DFT results

Within PBE+D3(BJ), WMo2S6 (space group Cm) is found to have a unit-cell edge length a of 5.464 Å, a lattice parameter b of 9.464 Å, a cell parameter along the c axis of 6.268 Å, a crystal density of 6.083 g/cm³, an average nearest-neighbor distance of 2.401 Å and a conventional unit cell angle β of 106.9 degrees.

Within DFT (r2SCAN), the (110) surface of stishovite (SiO2) (space group P42/mnm) (15.0 Å film) is found to have an E<sub>vac</sub> − E<sub>VBM</sub> of 8.24 eV. Experiment gives SiO2 (amorphous) an ionisation energy of 9.4 eV.

Within B3LYP, cubic SrTiO<sub>3</sub> is found to have a theoretical width of the largest electronic gap close to E<sub>F</sub> of 3.582 eV and a theoretical energy separation between the highest filled and lowest empty states of 3.582 eV. Experiment gives it a band gap of 3.2 eV (298 K).

Within DFT (PBEsol), the (10-11) facet of rhombohedral Pd1 Rh1 (space group R-3m, no. 166) (7.0 Å film) is found to have a surface formation energy of 2.19 J/m2.

The (11-20) surface of ZrMoN2 (space group P-6m2) (4.4 Å film) was studied in PET-OMAD-S (machine-learned potential), where its surface formation energy equals 2.32 J/m2.

Within DFT (r2SCAN), orthorhombic ordered AlP<sub>0.25</sub>Sb<sub>0.75</sub> (space group Amm2, no. 38) (remark: doubtful: it includes the strain energy of another functional's geometry) is found to have an E<sub>form</sub> of -0.31 eV per atom.

N substituting for C (next to 2 Ta and 4 Zr) in orthorhombic C3 Ta2 Zr1 (space group Pmmn, no. 59) (16.7% N) was studied in DFT (r2SCAN), where its unit-cell edge length a equals 3.198 Å, its lattice parameter b equals 4.529 Å, its cell parameter along the c axis equals 9.609 Å, its mean dopant-site bond length (CN = 6) equals 2.299 Å and its lattice volume change on a per-atom basis equals -1.048 %.

Within DFT (LDA), AlF3 (space group Pm-3m) is found to have a theoretical width of the largest electronic gap close to E<sub>F</sub> of 7.628 eV and a theoretical energy separation between the highest filled and lowest empty states of 7.628 eV. Measurements on AlF3 (R-3c) find a band gap of 11.0 eV (approximate value).

A neutral missing Ta atom (next to 5 C and 1 Si) in orthorhombic C3 Nb1 Si1 Ta3 (space group Immm, no. 71) (32-atom cell) was studied in DFT (r2SCAN), where its electronic density of states near the Fermi level (within about 0.4 eV) equals 0.352 states/eV per atom.

A neutral missing Zn atom in tetragonal BaZn<sub>2</sub>As<sub>2</sub> (25-atom cell, from the pure elements) was studied in DFT (r2SCAN) (remark: doubtful: it includes the strain energy of another functional's geometry), where its E<sub>form</sub> equals 1.47 eV.

Within hybrid DFT (HSE06), OsSbS (space group P21/c) is found to have a theoretical band-gap energy of 1.95 eV. Measurements on OsSbS (P21/c) find a band gap of 1.2 eV (thermal gap, from data above 700 K, resistivity vs temperature).

Mg4AsBr5 (space group P-62m) was studied in PET-OMAD-S+D3(BJ) (machine-learned potential), where its arithmetic mean of the Voigt and Reuss shear moduli equals 7.89 GPa, its Young's modulus E in the Hill approximation equals 21.90 GPa, its single-crystal elastic constant C11 equals 40.53 GPa, its single-crystal elastic constant C12 equals 38.38 GPa, its single-crystal elastic constant C13 equals 12.83 GPa and its single-crystal elastic constant C33 equals 84.79 GPa.